Simulation summary

Within DFT-r2SCAN, cubic Mg4P6N12Te in I-43m, cubic (remark: signs depend on the cell's orientation) is found to have a linear EO (Pockels) coefficient r41 of -0.82 pm/V.
Within DFT-r2SCAN, the Ag 3d core level of chalcopyrite silver thiogallate (reference: silver, in space group 225) is found to have a core-level binding energy referenced to the VBM of 367.26 eV, a shift in binding energy of -1.04 eV, an initial-state BE shift of -2.02 eV and a final-state relaxation component of ΔBE of 0.97 eV.
Within r2SCAN+rVV10, orthorhombic germanium diphosphide (GeP2) in Pbam, orthorhombic is found to have a dν/dP of the highest-wavenumber mode of -1.0 cm-1/GPa, a Grüneisen parameter of the highest-frequency mode of -0.05, a lowest mode gamma of vibrations at 50 cm-1 or higher of -0.15 and a bulk modulus of elasticity of 20 GPa.
monoclinic Pd2OF3 in Pm, monoclinic was studied in PBEsol+U (remark: without LO-TO splitting), where its highest Γ-point phonon frequency equals 621 1/cm.
triclinic K2ZnSb(SH)S3 in P-1, triclinic was studied in DFT-r2SCAN, where its calculated direct gap Eg,dir with spin-orbit coupling included equals 3.18 eV.
Within r2SCAN+rVV10, KNdTe4 in P4/nbm is found to have an rms thermal displacement of K atoms parallel to c at 298 K of 0.135 Å, an rms displacement of K perpendicular to c at 298 K of 0.164 Å, an rms thermal displacement of Nd atoms parallel to c at 298 K of 0.128 Å, an rms displacement of Nd perpendicular to c at 298 K of 0.101 Å, an rms thermal displacement of Te atoms parallel to c at 298 K of 0.135 Å and an rms displacement of Te perpendicular to c at 298 K of 0.112 Å.
Within r2SCAN+rVV10, trigonal WMo3Te2Se2S4 in P3m1, trigonal (for T = 300 K) (remark: metallic, and in good metals electrons carry most of the heat; the lattice part leaves out scattering by electrons, so may be too high) is found to have an intragrain lattice thermal conductivity along a for a grain size of 100 nm of 25 W/(m·K), a single-grain lattice thermal conductivity κl (b axis, 100 nm grain) of 25 W/(m·K) and an intragranular κ_lat along the c axis (grain size 100 nm) of 0.28 W/(m·K).
AuScS2 in R-3m was studied in DFT-r2SCAN, where its E_above_hull equals 24 meV per atom, its cohesive energy Ec equals 4.73 eV/atom, its ρ equals 5.59 g cm⁻³ and its ΔEf with SOC equals -1.379 eV/atom.